Calculated properties

| compound | case | theory | remark | core-level Si 2p3/2 binding energy (from the vacuum level of the adsorbate-free surface, calibrated to one measured line) [eV] | core-level Si 2p3/2 binding-energy shift (relative to the substrate's own line) [eV] |
|---|---|---|---|---|---|
| bare Si(100), with buckled dimers (p(2×2)) | surface Si atom (bonded to 3 Si, and to Al of the adsorbate; 0.1 Å below the adsorbate-free surface's top heavy atom; one of 2 alike) beside reacted AlMe3 (split into C2H6Al (on Si) and CH3 (on Si)), coverage 0.85 per nm² | HSE06 ΔSCF on r2SCAN+rVV10 geometries | its lab check passed, but had no case like this; other products may be lower | 103.69 | -0.60 |